Calculated properties

| Crystal | Symmetry | Method | Result |
|---|---|---|---|
| Cs2UTe4 | I4/mmm | r2SCAN+rVV10 | occupied Te 5s band centre relative to EF -10.28 eV; Te 5p orbital occupancy per atom 4.4; occupied Te 5p band centre relative to EF -1.72 eV |
| Sc4C2As | Cmcm | r2SCAN | occupied As 4p band centre relative to EF -3.20 eV |
| Ta3MoSe2S6 | Imm2 | r2SCAN+rVV10 | occupied S 3p band centre relative to EF -3.40 eV |
| CaLa3Sb4 | Pm-3m | r2SCAN+rVV10 | occupied Sb 5p band centre relative to EF -1.13 eV |
| Th2PbC | R-3m | r2SCAN | occupied Pb 6p band centre relative to EF -1.85 eV; C 2p orbital occupancy per atom 3.0; occupied C 2p band centre relative to EF -2.55 eV |
| thallium nickel sulfide TlNi2S2 | I4/mmm | r2SCAN | occupied S 3p band centre relative to EF -4.51 eV |
| LaBiSe | I4/mmm | r2SCAN+rVV10 | occupied Bi 6p band centre relative to EF -2.51 eV; Se 4p orbital occupancy per atom 4.6; occupied Se 4p band centre relative to EF -2.97 eV |
| lanthanum gallium antimonide La2GaSb | Cmcm | r2SCAN+rVV10 | occupied Ga 4p band centre relative to EF -1.21 eV; Sb 5s orbital occupancy per atom 1.5; occupied Sb 5s band centre relative to EF -8.88 eV; Sb 5p orbital occupancy per atom 3.7; occupied Sb 5p band centre relative to EF -2.10 eV |
| CaYbSbI | R3m | r2SCAN+rVV10 | occupied Sb 5p band centre relative to EF -2.38 eV; I 5p orbital occupancy per atom 5.4; occupied I 5p band centre relative to EF -5.50 eV |
| Ho2Fe2Si2C | C2/m | r2SCAN | occupied C 2p band centre relative to EF -3.81 eV |
| La8Sb3PTe4 | R-3m | r2SCAN+rVV10 | occupied Sb 5p band centre relative to EF -2.40 eV; P 3p orbital occupancy per atom 3.8; occupied P 3p band centre relative to EF -2.69 eV; Te 5s orbital occupancy per atom 1.6; occupied Te 5s band centre relative to EF -11.98 eV; Te 5p orbital occupancy per atom 4.4 |
| Cu3SbTe4 | Pmn21 | r2SCAN+rVV10 | occupied Te 5s band centre relative to EF -11.81 eV; Te 5p orbital occupancy per atom 4.5; occupied Te 5p band centre relative to EF -3.41 eV |
| Sn4Te3S | R-3m | r2SCAN+rVV10 | occupied Te 5p band centre relative to EF -3.48 eV; S 3p orbital occupancy per atom 4.6; occupied S 3p band centre relative to EF -3.94 eV |
| Tl3VBr7 | C2 | r2SCAN+U+rVV10 | occupied Br 4p band centre relative to EF -2.55 eV |
| lanthanum platinum arsenide La2PtAs | Cmcm | r2SCAN+rVV10 | occupied As 4s band centre relative to EF -10.26 eV; As 4p orbital occupancy per atom 3.7; occupied As 4p band centre relative to EF -2.31 eV |
| Y6P3TeSe2 | C2/m | r2SCAN | occupied Te 5p band centre relative to EF -4.14 eV; Se 4p orbital occupancy per atom 4.7; occupied Se 4p band centre relative to EF -4.52 eV |
| C20H28AuS6 | P-1 | r2SCAN+rVV10 | occupied S 3p band centre relative to EF -4.13 eV |
| PuCoBC | P4/nmm | r2SCAN | occupied B 2p band centre relative to EF -4.01 eV; C 2p orbital occupancy per atom 3.0; occupied C 2p band centre relative to EF -2.74 eV |
| barium gallium bismuth phosphide Ba2GaBiP | P2_1/m | r2SCAN+rVV10 | occupied Bi 6s band centre relative to EF -11.08 eV; Bi 6p orbital occupancy per atom 4.0; occupied Bi 6p band centre relative to EF -2.38 eV; P 3p orbital occupancy per atom 4.5; occupied P 3p band centre relative to EF -2.26 eV |
| La6As2TeS3 | C2/m | r2SCAN+rVV10 | occupied As 4p band centre relative to EF -2.58 eV; Te 5s orbital occupancy per atom 1.5; occupied Te 5s band centre relative to EF -12.09 eV; Te 5p orbital occupancy per atom 4.3; occupied Te 5p band centre relative to EF -3.83 eV; S 3p orbital occupancy per atom 4.5 |
| Y4SnBi3 intermetallic | Pm-3m | r2SCAN+rVV10 | occupied Bi 6s band centre relative to EF -10.49 eV; Bi 6p orbital occupancy per atom 3.8; occupied Bi 6p band centre relative to EF -1.94 eV |
| La2MgCSb | P4/mmm | r2SCAN | occupied Sb 5s band centre relative to EF -9.54 eV; Sb 5p orbital occupancy per atom 3.8; occupied Sb 5p band centre relative to EF -2.78 eV |
| tin tantalum sulfide Sn2TaS2 | P6_3/mmc | r2SCAN+rVV10 | occupied S 3p band centre relative to EF -3.54 eV |
| La6Bi3As2Se | C2/m | r2SCAN+rVV10 | occupied Se 4p band centre relative to EF -4.13 eV |
| Y6PtP2Se3 | C2/m | r2SCAN | occupied Se 4p band centre relative to EF -4.53 eV |
| manganese gallium vanadium selenide Mn2GaV2Se8 | Imm2 | r2SCAN | occupied V 3d band centre relative to EF -1.85 eV; Se 4p orbital occupancy per atom 4.6; occupied Se 4p band centre relative to EF -3.11 eV |
| TlAg2AsSe4 | I222 | r2SCAN+rVV10 | occupied As 4s band centre relative to EF -13.54 eV; As 4p orbital occupancy per atom 2.9; Se 4p orbital occupancy per atom 4.5; occupied Se 4p band centre relative to EF -3.58 eV |
| silver tin selenide Ag4SnSe4 | Cmcm | r2SCAN+rVV10 | occupied Se 4p band centre relative to EF -3.11 eV |
| Y4GeS3 | R-3m | r2SCAN | occupied S 3p band centre relative to EF -5.26 eV |
| Sn4SbTe2Se | P2/m | r2SCAN+rVV10 | occupied Sb 5p band centre relative to EF -2.91 eV; Te 5s orbital occupancy per atom 1.8; occupied Te 5s band centre relative to EF -11.47 eV; Te 5p orbital occupancy per atom 4.3; occupied Te 5p band centre relative to EF -3.01 eV; Se 4p orbital occupancy per atom 4.5 |
| rubidium uranium selenide Rb4U3Se10 | I4/mmm | r2SCAN+rVV10 | occupied Se 4p band centre relative to EF -1.75 eV |
| LaBi3 intermetallic | I4/mmm | r2SCAN+rVV10 | occupied Bi 6p band centre relative to EF -2.53 eV |